polar orthorhombic (Pca21) HfO$_{2}$ with Bi on 12.5% of the cation sites and compensating vacancies on 3.12% of the O sites (no applied stress, random alloy modelled by one Hf$_{28}$Bi$_{4}$O$_{62}$ SQS, single-domain, axis convention: 1 the longest axis, 3 parallel to P on the fluorite-referenced branch) was studied in r2SCAN (remark: not checked against measurements), where its piezoelectric charge coefficient (d33) equals -1.9 pm/V, its piezoelectric charge coefficient (d31) equals -6.9 pm/V, its piezoelectric charge coefficient (d32) equals -1.5 pm/V, its piezoelectric charge coefficient (d15) equals -8.6 pm/V, its piezoelectric charge coefficient (d24) equals 6.5 pm/V and its d$_{33,f}$ with in-plane substrate clamping, along c equals -4.13 pm/V.
polar orthorhombic (Pca21) Hf$_{0.5}$Zr$_{0.5}$O$_{2}$ with Ho on 6.25% of the cation sites and compensating vacancies on 1.56% of the O sites (no applied stress, random alloy modelled by one Hf$_{15}$Zr$_{15}$Ho$_{2}$O$_{63}$ SQS, single-domain, axis convention: 1 the longest axis, 3 parallel to P on the fluorite-referenced branch) was studied in LDA (remark: not checked against measurements), where its piezoelectric charge coefficient (d33) equals -3.1 pm/V, its piezoelectric charge coefficient (d31) equals -0.1 pm/V, its piezoelectric charge coefficient (d32) equals -2.7 pm/V, its piezoelectric charge coefficient (d15) equals -1.2 pm/V, its piezoelectric charge coefficient (d24) equals 8.5 pm/V and its d$_{33,f}$ with in-plane substrate clamping, along c equals -4.05 pm/V.
wurtzite AlN with 25% Sc on the cation sublattice, the Sc atoms occupying only every other basal plane (σ = 0, Al$_{36}$Sc$_{12}$N$_{48}$ supercell, monodomain) was studied in HSE06, where its piezoelectric charge coefficient (d33) equals 11.1 pm/V, its piezoelectric charge coefficient (d31) equals -4.3 pm/V, its piezoelectric charge coefficient (d15) equals -3.1 pm/V and its d$_{33,f}$ with in-plane substrate clamping, along c equals 7.03 pm/V.
Within PBEsol, cation-deficient wurtzite Zn$_{0.67}$Mg$_{0.33}$O with 2.08% of cation sites vacant to compensate Al on 4.17% of cation sites (no applied stress, one SQS realization with cell contents Zn$_{29}$Mg$_{16}$Al$_{2}$O$_{48}$, uniformly poled (one domain)) (remark: the same calculation in r2SCAN+rVV10 missed its lab check) is found to have a piezoelectric charge coefficient (d33) of 15.9 pm/V, a piezoelectric charge coefficient (d31) of -7.2 pm/V, a piezoelectric charge coefficient (d15) of -11.3 pm/V and a d$_{33,f}$ with in-plane substrate clamping, along c of 8.08 pm/V.
yttrium-doped wurtzite AlN (16.7% of cation sites) with dopants filling consecutive basal planes in turn (σ = 0, Al$_{40}$Y$_{8}$N$_{48}$ supercell, monodomain) was studied in r2SCAN (remark: the same calculation in r2SCAN+rVV10 missed its lab check), where its piezoelectric charge coefficient (d33) equals 5.9 pm/V, its piezoelectric charge coefficient (d31) equals -2.5 pm/V, its piezoelectric charge coefficient (d15) equals -11.8 pm/V and its d$_{33,f}$ with in-plane substrate clamping, along c equals 4.10 pm/V.
Y,Gd-codoped polar orthorhombic (Pca2_1) ZrO$_{2}$ with Y on 6.25% and Gd on 6.25% of the cation sites and compensating vacancies on 3.12% of the O sites (no applied stress, random alloy modelled by one Zr$_{28}$Y$_{2}$Gd$_{2}$O$_{62}$ SQS, single-domain, axis convention: 1 the longest axis, 3 parallel to P on the fluorite-referenced branch) was studied in PBEsol (remark: not checked against measurements; a more distorted form of the stress-free polar phase is lower), where its piezoelectric charge coefficient (d33) equals -2.0 pm/V, its piezoelectric charge coefficient (d31) equals 1.6 pm/V, its piezoelectric charge coefficient (d32) equals -3.0 pm/V, its piezoelectric charge coefficient (d15) equals 0.5 pm/V, its piezoelectric charge coefficient (d24) equals 12.8 pm/V and its d$_{33,f}$ with in-plane substrate clamping, along c equals -2.59 pm/V.
Within r²SCAN+rVV10, the polar Pca2₁ phase of Hf$_{0.5}$Zr$_{0.5}$O$_{2}$ with 12.5 cat.% In and 12.5 cat.% Ta (no applied stress, random alloy modelled by one Hf$_{12}$Zr$_{12}$In$_{4}$Ta$_{4}$O$_{64}$ SQS, single-domain, axis convention: 1 the longest axis, 3 parallel to P on the fluorite-referenced branch) (remark: not checked against measurements) is found to have a piezoelectric charge coefficient (d33) of -2.6 pm/V, a piezoelectric charge coefficient (d31) of -5.5 pm/V, a piezoelectric charge coefficient (d32) of -1.6 pm/V, a piezoelectric charge coefficient (d15) of -4.0 pm/V, a piezoelectric charge coefficient (d24) of 7.0 pm/V and a d$_{33,f}$ with in-plane substrate clamping, along c of -4.54 pm/V.
cation-deficient wurtzite ZnO with 4.17% of cation sites vacant to compensate La on 8.33% of cation sites (no applied stress, one SQS realization with cell contents Zn$_{42}$La$_{4}$O$_{48}$, uniformly poled (one domain)) was studied in LDA (remark: the same calculation in r2SCAN+rVV10 missed its lab check), where its piezoelectric charge coefficient (d33) equals 11.7 pm/V, its piezoelectric charge coefficient (d31) equals -5.7 pm/V, its piezoelectric charge coefficient (d15) equals -10.2 pm/V and its d$_{33,f}$ with in-plane substrate clamping, along c equals 6.16 pm/V.
Within r2SCAN, wurtzite Al$_{0.83}$Sc$_{0.17}$N alloyed with Lu at 12.5% of the cation sites (no applied stress, one SQS realization with cell contents Al$_{34}$Sc$_{8}$Lu$_{6}$N$_{48}$, uniformly poled (one domain)) (remark: the same calculation in r2SCAN+rVV10 missed its lab check) is found to have a piezoelectric charge coefficient (d33) of 16.4 pm/V, a piezoelectric charge coefficient (d31) of -6.2 pm/V, a piezoelectric charge coefficient (d15) of -2.5 pm/V and a d$_{33,f}$ with in-plane substrate clamping, along c of 9.56 pm/V.
Within r²SCAN+rVV10, wurtzite Al$_{0.83}$Sc$_{0.17}$N alloyed with La at 4.17% of the cation sites (no applied stress, one SQS realization with cell contents Al$_{38}$Sc$_{8}$La$_{2}$N$_{48}$, uniformly poled (one domain)) (remark: this method missed its lab check) is found to have a piezoelectric charge coefficient (d33) of 9.8 pm/V, a piezoelectric charge coefficient (d31) of -4.0 pm/V, a piezoelectric charge coefficient (d15) of -4.1 pm/V and a d$_{33,f}$ with in-plane substrate clamping, along c of 6.41 pm/V.
polar orthorhombic (Pca21) HfO2 with Sm on 12.5% of the cation sites and compensating vacancies on 3.12% of the O sites (stress-free, one quasi-random Hf28Sm4O62 cell, single domain, axis 1 the long one and 3 along the polarization as counted from fluorite) was studied in PBEsol (remark: not checked against measurements), where its piezoelectric charge coefficient (d33) equals -1.4 pm/V, its piezoelectric charge coefficient (d31) equals 2.2 pm/V, its piezoelectric charge coefficient (d32) equals -3.1 pm/V, its piezoelectric charge coefficient (d15) equals 4.9 pm/V, its piezoelectric charge coefficient (d24) equals 9.4 pm/V and its d$_{33,f}$ with in-plane substrate clamping, along c equals -1.91 pm/V.
Within r2SCAN, polar orthorhombic (Pca21) Hf0.5Zr0.5O2 with Ca on 3.12% of the cation sites and compensating vacancies on 1.56% of the O sites (stress-free, one quasi-random Zr16Hf15CaO63 cell, single domain, axis 1 the long one and 3 along the polarization as counted from fluorite) (remark: not checked against measurements) is found to have a piezoelectric charge coefficient (d33) of -1.4 pm/V, a piezoelectric charge coefficient (d31) of -2.9 pm/V, a piezoelectric charge coefficient (d32) of -2.6 pm/V, a piezoelectric charge coefficient (d15) of -3.1 pm/V, a piezoelectric charge coefficient (d24) of 7.4 pm/V and a d$_{33,f}$ with in-plane substrate clamping, along c of -3.13 pm/V.
polar orthorhombic (Pca21) ZrO$_{2}$ with Sb on 18.8% of the cation sites and compensating vacancies on 4.69% of the O sites (no applied stress, random alloy modelled by one Zr$_{26}$Sb$_{6}$O$_{61}$ SQS, single-domain, axis convention: 1 the longest axis, 3 parallel to P on the fluorite-referenced branch) was studied in r2SCAN (remark: not checked against measurements; uncertain, as one strain is very soft), where its piezoelectric charge coefficient (d33) equals -0.8 pm/V, its piezoelectric charge coefficient (d31) equals -6.7 pm/V, its piezoelectric charge coefficient (d32) equals -2.6 pm/V, its piezoelectric charge coefficient (d15) equals -10.4 pm/V and its piezoelectric charge coefficient (d24) equals 6.1 pm/V.
Within PBEsol, w-AlN with 12.5% of the cation sites occupied by Mg and 12.5% by Hf (dopants in fully substituted c-axis columns) (σ = 0, Al$_{36}$Mg$_{6}$Hf$_{6}$N$_{48}$ supercell, monodomain) (remark: the same calculation in r2SCAN+rVV10 missed its lab check) is found to have a piezoelectric charge coefficient (d33) of 12.3 pm/V, a piezoelectric charge coefficient (d31) of -4.7 pm/V, a piezoelectric charge coefficient (d15) of -2.9 pm/V and a d$_{33,f}$ with in-plane substrate clamping, along c of 8.14 pm/V.
Within PBEsol, wurtzite-type Al$_{0.75}$Sc$_{0.25}$N with calcium substituted on 4.17% and hafnium on 4.17% of the cation sites (no applied stress, one SQS realization with cell contents Al$_{32}$Sc$_{12}$Hf$_{2}$Ca$_{2}$N$_{48}$, uniformly poled (one domain)) (remark: the same calculation in r2SCAN+rVV10 missed its lab check) is found to have a piezoelectric charge coefficient (d33) of 22.8 pm/V, a piezoelectric charge coefficient (d31) of -8.5 pm/V, a piezoelectric charge coefficient (d15) of -3.3 pm/V and a d$_{33,f}$ with in-plane substrate clamping, along c of 12.08 pm/V.
wurtzite-type GaN with calcium substituted on 25% and silicon on 25% of the cation sites (no applied stress, one SQS realization with cell contents Ga$_{24}$Ca$_{12}$Si$_{12}$N$_{48}$, uniformly poled (one domain)) was studied in r²SCAN+rVV10 (remark: this method missed its lab check), where its piezoelectric charge coefficient (d33) equals 7.5 pm/V, its piezoelectric charge coefficient (d31) equals -3.2 pm/V, its piezoelectric charge coefficient (d15) equals -3.0 pm/V and its d$_{33,f}$ with in-plane substrate clamping, along c equals 4.90 pm/V.
Within HSE06, the polar Pca2₁ phase of HfO$_{2}$ with 3.12 cat.% Ba and 6.25 cat.% Nb (no applied stress, random alloy modelled by one Hf$_{29}$Nb$_{2}$BaO$_{64}$ SQS, single-domain, axis convention: 1 the longest axis, 3 parallel to P on the fluorite-referenced branch) (remark: not checked against measurements) is found to have a piezoelectric charge coefficient (d33) of -1.8 pm/V, a piezoelectric charge coefficient (d31) of -6.4 pm/V, a piezoelectric charge coefficient (d32) of -1.3 pm/V, a piezoelectric charge coefficient (d15) of -3.6 pm/V, a piezoelectric charge coefficient (d24) of 7.5 pm/V and a d$_{33,f}$ with in-plane substrate clamping, along c of -3.79 pm/V.
Within HSE06, wurtzite-type GaN with calcium substituted on 16.7% and tin on 16.7% of the cation sites (no applied stress, one SQS realization with cell contents Ga$_{32}$Ca$_{8}$Sn$_{8}$N$_{48}$, uniformly poled (one domain)) (remark: the same calculation in r2SCAN+rVV10 missed its lab check) is found to have a piezoelectric charge coefficient (d33) of 6.1 pm/V, a piezoelectric charge coefficient (d31) of -2.8 pm/V, a piezoelectric charge coefficient (d15) of -4.5 pm/V and a d$_{33,f}$ with in-plane substrate clamping, along c of 3.95 pm/V.
Within r²SCAN+rVV10, wurtzite BeO alloyed with Mg at 25% of the cation sites (no applied stress, one SQS realization with cell contents Be$_{36}$Mg$_{12}$O$_{48}$, uniformly poled (one domain)) (remark: not checked against measurements) is found to have a piezoelectric charge coefficient (d33) of 6.4 pm/V, a piezoelectric charge coefficient (d31) of -2.8 pm/V, a piezoelectric charge coefficient (d15) of -1.9 pm/V and a d$_{33,f}$ with in-plane substrate clamping, along c of 4.25 pm/V.
polar orthorhombic (Pca2_1) HfO$_{2}$, Si on 3.12% of cation sites, uncompensated O vacancies on 1.56% of O sites (no applied stress, random alloy modelled by one Hf$_{31}$SiO$_{63}$ SQS, single-domain, axis convention: 1 the longest axis, 3 parallel to P on the fluorite-referenced branch) was studied in PBEsol (remark: not checked against measurements), where its piezoelectric charge coefficient (d33) equals -2.7 pm/V, its piezoelectric charge coefficient (d31) equals -2.7 pm/V, its piezoelectric charge coefficient (d32) equals -1.2 pm/V, its piezoelectric charge coefficient (d15) equals -3.1 pm/V, its piezoelectric charge coefficient (d24) equals 8.9 pm/V and its d$_{33,f}$ with in-plane substrate clamping, along c equals -3.91 pm/V.
wurtzite GaN alloyed with Er at 8.33% of the cation sites (no applied stress, one SQS realization with cell contents Ga$_{44}$Er$_{4}$N$_{48}$, uniformly poled (one domain)) was studied in LDA (remark: the same calculation in r2SCAN+rVV10 missed its lab check), where its piezoelectric charge coefficient (d33) equals 4.8 pm/V, its piezoelectric charge coefficient (d31) equals -2.3 pm/V, its piezoelectric charge coefficient (d15) equals -3.7 pm/V and its d$_{33,f}$ with in-plane substrate clamping, along c equals 3.28 pm/V.
Within LDA, the polar Pca2₁ phase of ZrO$_{2}$ with 3.12 cat.% Ca and 6.25 cat.% Ta (no applied stress, random alloy modelled by one Zr$_{29}$Ta$_{2}$CaO$_{64}$ SQS, single-domain, axis convention: 1 the longest axis, 3 parallel to P on the fluorite-referenced branch) (remark: not checked against measurements) is found to have a piezoelectric charge coefficient (d33) of -3.4 pm/V, a piezoelectric charge coefficient (d31) of -0.9 pm/V, a piezoelectric charge coefficient (d32) of -2.8 pm/V, a piezoelectric charge coefficient (d15) of -1.8 pm/V, a piezoelectric charge coefficient (d24) of 9.3 pm/V and a d$_{33,f}$ with in-plane substrate clamping, along c of -4.72 pm/V.
wurtzite Al$_{0.67}$Sc$_{0.33}$N with Zn on 6.25% of the cation sites and compensating vacancies on 2.08% of the N sites (no applied stress, one SQS realization with cell contents Al$_{29}$Sc$_{16}$Zn$_{3}$N$_{47}$, uniformly poled (one domain)) was studied in LDA (remark: the same calculation in r2SCAN+rVV10 missed its lab check), where its piezoelectric charge coefficient (d33) equals 33.2 pm/V, its piezoelectric charge coefficient (d31) equals -11.8 pm/V, its piezoelectric charge coefficient (d15) equals -3.1 pm/V and its d$_{33,f}$ with in-plane substrate clamping, along c equals 15.79 pm/V.
Within r²SCAN+rVV10, polar orthorhombic (Pca21) ZrO$_{2}$ with Ti on 25% of the cation sites (no applied stress, random alloy modelled by one Zr$_{24}$Ti$_{8}$O$_{64}$ SQS, single-domain, axis convention: 1 the longest axis, 3 parallel to P on the fluorite-referenced branch) (remark: not checked against measurements; uncertain, as one strain is very soft; functionals disagree widely) is found to have a piezoelectric charge coefficient (d33) of -14.2 pm/V.